First-principles data

Crystal  Case  Method  Result
stibnite (Sb2S3)  Sb-site Nb (NbSb), 4c Wyckoff site, 5 S neighbors, mean distance 2.70 Å  r²SCAN+rVV10  Bader charge on Nb for defect charge state q = +2 2.02 e; Bader charge on Nb for defect charge state q = +1 1.88 e; Bader charge on Nb for defect charge state q = 0 1.69 e; Bader charge on Nb for defect charge state q = -2 1.66 e; Bader charge on Nb for defect charge state q = -4 1.65 e
B1 PbSe  Pb-site Nb (NbPb)  r²SCAN+rVV10  Bader charge on Nb for defect charge state q = +3 1.81 e; Bader charge on Nb for defect charge state q = +2 1.68 e